First-principles data

r2SCAN meta-GGA predicts that Si: silicon with 5 H added, structure 699ff2 has an energy relative to the starting structure of -0.46 eV.